DFT results

When Si on Ga's site next to interstitial F in InGaZnO4 (P2/m) (Ga and Zn ordered in rows, charge +1, spin 1/2, about C1 symmetry, nucleus: O with 1 Ga at 1.82 Å and 1 Zn at 2.00 Å, with the most spin) is calculated with HSE (remark: a lower, rearranged state exists), the principal ¹⁷O hyperfine value (smallest in size) is 56.1 MHz, the principal ¹⁷O hyperfine value (middle in size) is 57.3 MHz, the principal ¹⁷O hyperfine value (largest in size) is -244 MHz and the core-polarization part of the isotropic ¹⁷O hyperfine coupling is 86.7 MHz.
We ran HSE on N on O's site next to a vacancy of Zn in wurtzite ZnO (P63mc) (charge -2, spin 1/2, about Cs symmetry, nucleus: O with 4 Zn at 1.95 to 2.03 Å, 3.12 Å from the atom with the most spin, mean of 2 alike) and found that its principal ¹⁷O hyperfine value (smallest in size) is -0.60 MHz, its principal ¹⁷O hyperfine value (middle in size) is -0.78 MHz, its principal ¹⁷O hyperfine value (largest in size) is -4.81 MHz and its core-polarization part of the isotropic ¹⁷O hyperfine coupling is 0.80 MHz.
When a vacancy of O next to a vacancy of O in α-quartz SiO2 (P3221) (charge -1, spin 1/2, about C2 symmetry, nucleus: O with 2 Si at 1.59 to 1.68 Å, 1.68 Å from the atom with the most spin, mean of 2 alike) is calculated with HSE, the principal ¹⁷O hyperfine value (smallest in size) is 2.76 MHz, the principal ¹⁷O hyperfine value (middle in size) is 5.75 MHz, the principal ¹⁷O hyperfine value (largest in size) is 6.06 MHz and the core-polarization part of the isotropic ¹⁷O hyperfine coupling is 0.52 MHz.
When Cu on Ti's site in rutile TiO2 (P42/mnm) (charge 0, spin 3/2, about C1 symmetry, nucleus: O with 3 Ti at 1.93 to 2.03 Å, 4.58 Å from the atom with the most spin, mean of 2 alike) is calculated with HSE (remark: a lower, rearranged state exists), the principal ¹⁷O hyperfine value (smallest in size) is 0.04 MHz, the principal ¹⁷O hyperfine value (middle in size) is 0.09 MHz, the principal ¹⁷O hyperfine value (largest in size) is -4.08 MHz and the core-polarization part of the isotropic ¹⁷O hyperfine coupling is 1.06 MHz.